{"compound": "Ca6SnS8", "space_group": "Fm-3m", "method": "HSE06 hybrid DFT", "formation energy [eV per atom]": -1.95}
{"compound": "V2CrW3Pt6", "space_group": "C2/m", "method": "r2SCAN meta-GGA", "remark": "not the ground state; doubtful", "formation energy [eV per atom]": -0.34}